First-principles data

exchange reaction Rh(CH2CHCH2)3(g) + SiH2Cl2(g) → Rh(CH2CHCH2)2Cl(g) + SiH2ClCH2CHCH2(g)
functional: ωB97X-D3(BJ)
activation entropy at 298 K and 1 bar relative to the separated reactants on the singlet surface: -185.1 J/(mol K)
ΔZPE‡ (singlet, relative to separated reactants): 6.3 kJ/mol

gas-phase reaction CH3CH2SH + Si(OCH3)(OSiH3)3 → CH3OH + Si(OSiH3)3(SCH2CH3), second reactant: a molecular model of a methoxy group; surface modeled: silica
functional: r2SCAN-D4//ωB97X-D3(BJ)
remark: not checked against measurements
ΔH_rxn at 298 K: 57.5 kJ/mol